Calculated properties

Q: What does GGA-PBE give for MgCdGa4O8 (F-43m) (-1% biaxial strain in the (001) plane) (remark: without LO-TO splitting)?
A: The maximum zone-center phonon frequency (no LO-TO splitting) is 714 cm⁻¹.

Task: estimate the r²SCAN result for Mo2Ta (Fmmm) (under biaxial strain of +1.5% in the (001) plane).
Answer: DOS near E_F (about ±0.2 eV) 0.512 states/eV per atom